DFT (r2SCAN) gives Ti$_8$Mn$_2$Co$_3$Rh$_3$ in I4/mmm (remark: doubtful: it includes the strain energy of another functional's geometry) a ΔE$_{mix}$ vs. P4/mmm Ti$_4$MnRh$_3$ and P4/mmm Ti$_4$MnCo$_3$ of -37.11 meV atom⁻¹.